Calculated properties

| compound | space group | functional | calculated least direct gap [eV] | calculated band gap with spin-orbit coupling [eV] |
|---|---|---|---|---|
| KSr<sub>2</sub>InBr<sub>6</sub> | R3 | HSE06 hybrid DFT | 4.27 | 4.24 |